Computed values

Ir1 Ru1 in P4/mmm
functional: LDA
remark: doubtful
electronic density of states near the Fermi level (within about 0.4 eV): 0.887 states/eV per atom

Gd1 Zn1 in Pm-3m, (110) slab, 7.7 Å film
functional: PBE
specific surface energy: 0.95 J m⁻²